First-principles data

Formula  System  Theory  Calculated energy band gap [eV]  measured
SC16 AlAs  (0 0 1)-oriented surface, 7.0 Å thick film  GGA-PBEsol  1.60  bulk AlAs (zinc blende, F-43m): band gap = 2.2 eV (300 K)